Computed values

CrB-type ScSi (Cmcm), [010] axis strained by -3%, remaining dimensions unchanged; GAM (remark: without LO-TO splitting); ω_max(Γ) 493 cm-1
Li2AgZn (P4/mmm), pressurized to 6 GPa; HISS (remark: without LO-TO splitting); ω_max(Γ) 434 cm-1
CaNi2AgZn2 (P-3m1); r2SCAN (remark: without LO-TO splitting); ω_max(Γ) 224 cm-1
Zr5Zn (P-62m), +1.5% shear strain between [1-100] and [11-20]; PBEsol (remark: without LO-TO splitting); ω_max(Γ) 190 cm-1
SrMg5P4 (P-3m1); PBEsol (remark: without LO-TO splitting); ω_max(Γ) 346 cm-1
C15 TiCr2, +3% isotropic strain within the (001) plane; MACE-MPA-0 (machine-learned potential) (remark: without LO-TO splitting); ω_max(Γ) 353 cm-1
PbF4 (I4/mmm); rev-vdW-DF2 (remark: without LO-TO splitting); ω_max(Γ) 566 cm-1
CaCuCN (P4/nmm); MACE-MPA-0 (machine-learned potential) (remark: without LO-TO splitting); ω_max(Γ) 1391 cm-1
Mo2SiP (P4mm); HSE06 (remark: without LO-TO splitting); ω_max(Γ) 388 cm-1
MgTl2SiSe4 (I-42m), +2% equibiaxial strain in (001), other strain components zero; PBEsol (remark: without LO-TO splitting); ω_max(Γ) 402 cm-1
ThSe2Cl2 (C2/m), -3% biaxial strain in the (001) plane; r²SCAN+D3(BJ) (remark: without LO-TO splitting); ω_max(Γ) 296 cm-1
LaMgPtGe2 (I-4m2); PBEsol (remark: without LO-TO splitting); ω_max(Γ) 301 cm-1